Calculated properties

Compound & Space group & Method & Formation enthalpy [eV atom⁻¹] & observed \\
\hline
TlMgPS4 & C2/m & r2SCAN+rVV10 & -0.75 & - \\
SrRh2 & Fd-3m & DFT-PBEsol & -0.20 & - \\
CsCd2AlTe4 & P2 & DFT (r2SCAN) & -0.72 & - \\
cesium hydride (CsH) & P63/mmc & r2SCAN+rVV10 & -0.29 & CsH (cubic, Fm-3m): formation enthalpy = -54 kJ/mol (298 K) \\
MgFe4Al8 & I4/mmm & DFT (r2SCAN) & -0.22 & - \\
TaIr & Pmma & DFT-PBE & -0.59 & - \\
TaBr2F2 & P21/c & r2SCAN+rVV10 & -2.06 & - \\
Rb2TlLu2F9 & P-3m1 & hybrid DFT (HSE06) & -3.46 & - \\